Calculated properties

GdGa3O6 (space group R3)
functional: DFT-r2SCAN
remark: doubtful
hole mass (harmonic mean over directions): 3.013 m_e

LaZnPO (space group P4/nmm), -0.5% biaxial strain in the (100) plane
functional: DFT-r2SCAN
hole mass (harmonic mean over directions): 0.434 m_e
energy relative to the unstrained cell: 0.548 meV/atom
mean in-plane stress, positive in tension: -0.867 GPa

AlInGa6As8 (space group I-42m), +1% uniaxial strain along [100]
functional: DFT (LDA)
hole mass (harmonic mean over directions): 0.078 m_e
energy relative to the unstrained cell: 0.514 meV/atom
uniaxial stress, positive in tension: 0.767 GPa

CdScS2Cl (space group P2/m)
functional: DFT-PBE
hole mass (harmonic mean over directions): 0.536 m_e

Se5Te (space group C2), -1.5% biaxial strain in the (010) plane
functional: PBE+D3(BJ)
remark: doubtful
hole mass (harmonic mean over directions): 0.162 m_e

InGa2AlO6 (space group Cm)
functional: DFT-PBE
hole mass (harmonic mean over directions): 3.464 m_e

TiSiO4 (space group F-43m), at 2 GPa
functional: WC
remark: doubtful
hole mass (harmonic mean over directions): 1.631 m_e

Ge4SSe2Te (space group Cm)
functional: DFT-PBEsol
remark: doubtful: the gap is so narrow that the bands may be inverted
hole mass (harmonic mean over directions): 0.227 m_e

Sc2InGaO6 (space group R3), -2.25% biaxial strain in the (0001) plane
functional: DFT-PBE
remark: doubtful
hole mass (harmonic mean over directions): 1.984 m_e

LiInO2 (space group P4/nmm)
functional: DFT (LDA)
remark: doubtful
hole mass (harmonic mean over directions): 2.616 m_e

CsCuO2 (space group Cmcm)
functional: DFT (LDA)
hole mass (harmonic mean over directions): 2.878 m_e

Zn5S3SeTe (space group Imm2), -1.5% biaxial strain in the (001) plane
functional: DFT-r2SCAN
remark: doubtful
hole mass (harmonic mean over directions): 0.466 m_e

Sr2CaTi2O7 (space group I4mm)
functional: revPBE
hole mass (harmonic mean over directions): 1.380 m_e

Sn2GeSi3N8 (space group Pm), +1.5% biaxial strain in the (001) plane
functional: DFT-PBEsol
remark: doubtful
hole mass (harmonic mean over directions): 1.806 m_e

SnGeSi4O12 (space group C2), -2% biaxial strain in the (001) plane
functional: revPBE+D3
hole mass (harmonic mean over directions): 2.992 m_e

PbSiCl6 (space group P312)
functional: PBEsol+SOC
remark: doubtful
hole mass (harmonic mean over directions): 2.634 m_e

Ga2AlP2As (space group P3m1)
functional: DFT-PBEsol
hole mass (harmonic mean over directions): 0.186 m_e

ordered Sn0.75Si0.25O2 (space group Cmmm), +3% uniaxial strain along [001]
functional: DFT-PBE
hole mass (harmonic mean over directions): 1.605 m_e
energy relative to the unstrained cell: 9.609 meV/atom
uniaxial stress, positive in tension: 8.984 GPa

anti-K2NiF4-type Ba4As2O
functional: DFT-PBE
hole mass (harmonic mean over directions): 0.252 m_e

RbCd2BO3F2 (space group R32)
functional: mBJ
hole mass (harmonic mean over directions): 2.872 m_e

Sc3GaAl2N6 (space group Cm), on the lattice of Sc3InAl2N6
functional: DFT-r2SCAN
remark: doubtful
hole mass (harmonic mean over directions): 5.894 m_e

Li2PNbS6 (space group R3), +1% uniaxial strain along [1-100]
functional: optB88-vdW
remark: doubtful
hole mass (harmonic mean over directions): 1.389 m_e

Li6S2HI (space group C2), -1.5% biaxial strain in the (001) plane
functional: PBEsol+D3
hole mass (harmonic mean over directions): 1.099 m_e
energy relative to the unstrained cell: 1.344 meV/atom
mean in-plane stress, positive in tension: -0.829 GPa

ordered GaP0.8As0.2 (space group I-4m2)
functional: DFT-PBE
hole mass (harmonic mean over directions): 0.173 m_e